Computed values

| formula | symmetry | functional | mean atomic volume [Å³ per atom] |
|---|---|---|---|
| MnSbO4 | I41md | DFT (r2SCAN) | 11.0 |
| SrHo2Te4 | P2/m | r2SCAN+rVV10 | 35.9 |
| Ba2ZrMoO6 | P4/mmm, tetragonal | r2SCAN+U | 14.2 |
| PdAl2O4 | P42/mcm | DFT (r2SCAN) | 12.1 |